Crystal; Symmetry; System; Theory; Remark; Result
reaction Co(tmeda)Cl2(g) + 5/3 AlI3(g) → CoAl(s) + 2/3 AlCl3(g) + 1/2 C2H4(g) + 2 HCN(g) + 5/2 I2(g) + 3 CH4(g); -; tmeda: tetramethylethylenediamine; ωB97M-V with measured sublimation enthalpies and rev-vdW-DF2's formation energy of the solid; this method missed its lab check; ΔH_rxn(298 K) 4.24 eV
wurtzite ZnO:Sc with 8.33% cation-site substitution and 4.17% of cation sites vacant for charge compensation; -; zero pressure, one Zn42Sc4O48 SQS; PBEsol; the same calculation in HSE06 missed its lab check; calculated energy band gap (counting any defect levels) 1.1 eV
a-Si2N2O terminated by NH2 (1.7 nm⁻²), OH (3.4 nm⁻²) and NH (3.4 nm⁻²); -; "O atom (in CO; bonded to C; accepting an H bond from N) of reacted CO (turned into CH2NO (with NH2 from the slab, on Si)), 0.85 nm⁻² coverage"; HSE06 ΔSCF on r2SCAN+rVV10 geometries; "not checked against measurements; one small patch, and a learned potential made the glass; the surface is metastable, as it has a lower form; other products may be lower"; O 1s BE shift (reference: O attached to C in CO vapor) -6.42 eV
clean Si0.5Ge0.5(100)-p(2×2) with buckled dimers; -; "N atom (in C9H17HfN2; bonded to 2 C and Hf; one of 2 alike) of reacted HfCp(NMe2)3 (split into C9H17HfN2 (on Ge) and C2H6N (on Si)), 0.82 nm⁻² coverage"; PBEsol ΔSCF on r2SCAN+rVV10 geometries; "its lab check passed, but had no case like this; one random arrangement of the alloy; other products may be lower"; N 1s binding energy (referenced to the vacuum level of the adsorbate-free surface, calibrated to one measured line) 403.25 eV
bare Co(0001); -; "C atom (in C2H5; bonded to 2 H and C, and to 3 Co of the surface; one of 2 alike) of the adsorbed product of the step ZnEt* → Zn* + Et* (earlier: ZnEt2 dissociates at its bond to Et), coverage 1.19 per nm²"; r2SCAN ΔSCF on r2SCAN+rVV10 geometries; "not checked against measurements; the product may have lower forms"; "C 1s core-level shift vs. C bonded to 3 H and C in gaseous DEZ (adsorbate-free surface work function added) -1.33 eV; initial-state part of the C 1s shift (relative to C bonded to 3 H and C in gaseous ZnEt2, after adding the adsorbate-free surface's work function) 2.30 eV; final-state (screening) part of the C 1s shift (relative to C bonded to 3 H and C in gaseous ZnEt2, after adding the adsorbate-free surface's work function) -3.63 eV"
Ge(100)-(2×1), with one SH and one H on each dimer, and every SH on the same side of the row; -; etch step (*Ge)2(*GeH)Ge(SH) + H2O(g) → (*Ge)2(*GeH)Ge(OH) + H2S(g) (H2O replacing SH), at a site where one Ge atom starts bonded to S at 2.26, Ge at 2.45, Ge at 2.46, Ge at 2.50 Å, 1.28 nm² cell; transition-state theory on ωB97M-V//r2SCAN+rVV10 with a CCSD(T) cluster correction; r2SCAN+rVV10 missed its lab check on barriers; "log10 of the gas-surface reaction rate per open site in s⁻¹ at 1 Torr and 25 °C, gas phase as the initial state -15.7; log10 of the gas-surface reaction rate per open site in s⁻¹ at 1 Torr and 250 °C, gas phase as the initial state -8.2; log10 of the gas-surface reaction rate per open site in s⁻¹ at 1 Torr and 600 °C, gas phase as the initial state -4.1; log10 of the rate constant (s⁻¹) from the adsorbed state at 25 °C -11.4; log10 of the rate constant (s⁻¹) from the adsorbed state at 250 °C -1.5; log10 of the rate constant (s⁻¹) from the adsorbed state at 600 °C 3.7"
hexagonal La2O3; -; Fe incorporated on the La sublattice, charge +3, spin 2, about C1 symmetry, nucleus: O with 1 Fe at 1.71 Å and 3 La at 2.47 to 2.50 Å, 1.71 Å from the atom with the most spin; HSE06; "this charge is never the stable one; a lower, rearranged state exists"; "¹⁷O HFC principal value Aii (lowest in magnitude) 8.88 MHz; ¹⁷O A-tensor eigenvalue of intermediate magnitude -12.6 MHz; ¹⁷O principal hyperfine coupling constant (largest in magnitude) -14.0 MHz; core-polarization contribution to the ¹⁷O isotropic hyperfine coupling constant 0.11 MHz"
rutile TiO2; #136; Os incorporated on the Ti sublattice, spin-polarized, total moment 2 μB at charge state 0 and 1 μB at charge state -1; HISS; "depends on the cell's size; this method missed its lab check"; "(0/−1) charge transition level above the VBM 3.37 eV; (0/−1) charge transition level below the CBM 0.78 eV"
HfO2 layer on the (001) surface of silicon; -; "Si dangling bond (backed by three Si) with N in place of the Si (charge 0; 1.0 Å into the Si from the interface; nearest its centre are N at 0.0 Å, Si at 1.8 Å and Si at 1.8 Å) in a stack"; PBEsol on HSE06 geometries; "atoms' shifts narrowly missed their lab check; one small model of the interface"; "initial-state ΔBE(Si 2p) due to the defect (avg. of 2 atoms, 3.4 Å from defect center) 0.01 eV; defect-induced initial-state Si 2p core-level shift for one atom 3.7 Å from the defect center -0.07 eV; initial-state ΔBE(Si 2p) due to the defect (avg. of 3 atoms, 3.8 Å from defect center) 0.12 eV; defect-induced initial-state Si 2p core-level shift for one atom 3.9 Å from the defect center 0.11 eV; defect-induced initial-state O 1s core-level shift for one atom 3.9 Å from the defect center -0.01 eV; defect-induced initial-state O 1s core-level shift for one atom 4.2 Å from the defect center -0.06 eV"
[Sn(C2H4O2)(OH)(H2O)2]⁺ = [Sn(C2H3O2)(OH)(H2O)] + H2O + H⁺ (aqueous); -; ligand, in any protonation state: acetate; ωB97M-V/SMD//B3LYP-D4 with no outer waters and a literature proton hydration energy; "this method missed its lab check; the method's mean absolute error on like measurements is 4.1 log units"; "pK_a at 25 °C -1.4; standard Gibbs energy of reaction (ΔrG°) at 25 °C -7.9 kJ mol⁻¹"
β-Ga2O3; #12; Be incorporated on the Ga sublattice adjacent to Ti incorporated on the Ga sublattice, global-minimum configuration found for each charge state; HSE06; not checked against measurements; "defect relaxation volume in charge state -1 at EF = E_VBM -3.9 Å^3; relaxation volume in charge state -1 with the Fermi level at the conduction band minimum -11.3 Å^3"
Cl-passivated Si(001)-2×1; -; "reaction P(SiH3)3(g) + Cl* → P(SiH3)2* + SiH3Cl(g) (exchange with a surface group; the two bonds swap partners) at a surface Si atom, computational cell spanning 2.36 nm^2"; HSE06-D3(BJ)//r2SCAN+rVV10 with a ωB97M-V cluster correction; not checked against measurements; "pre-reaction adsorption energy (negative = energetically favorable) -0.41 eV; final-state energy with the by-product desorbed, referenced to the isolated reactants -0.12 eV; reaction energy ΔEr before product desorption, referenced to the separated reactants 0.09 eV"
monoclinic ZrO2; #14; Tc incorporated on the Zr sublattice, charge 0, spin 3/2, about C1 symmetry, nucleus: O with 1 Tc at 1.97 Å and 2 Zr at 2.09 to 2.11 Å, 1.97 Å from the atom with the most spin; HSE06; -; "¹⁷O HFC principal value Aii (lowest in magnitude) -1.91 MHz; ¹⁷O A-tensor eigenvalue of intermediate magnitude 4.73 MHz; ¹⁷O principal hyperfine coupling constant (largest in magnitude) -6.39 MHz; core-polarization contribution to the ¹⁷O isotropic hyperfine coupling constant 2.17 MHz"
pristine GaP(110); -; "reaction H2O(g) → OH* + H* (dissociative adsorption; OH goes to the Ga atom and H to the P atom) at two bonded surface atoms (bare Ga and bare P), computational cell spanning 1.25 nm^2"; rev-vdW-DF2//r2SCAN+rVV10; r2SCAN+rVV10 missed its lab check on barriers; "reaction barrier with respect to the adsorbed initial state 1.46 eV; barrier height measured from the separated reactants 0.51 eV; barrier ΔE‡ to the back reaction 1.19 eV"
wurtzite ZnO; P63mc; Tc on Zn's site, in its lowest form at each charge; HSEsol; "the spin is unsure; not checked against measurements"; "(+2/+1) charge transition level above the VBM 2.01 eV; pressure coefficient of the energy separation from the VBM up to the (+2/+1) level -3 meV/GPa; d[EC − ε(+2/+1)]/dP 18 meV/GPa"
Al(CH3)ClF(ads) → AlClF(ads) + CH3(ads) on Al-terminated ZrAl3-type ZrAl3(110); -; -; r2SCAN+rVV10//rev-vdW-DF2; this method puts whole depositions too far uphill; energy of reaction with all species adsorbed separately 0.47 eV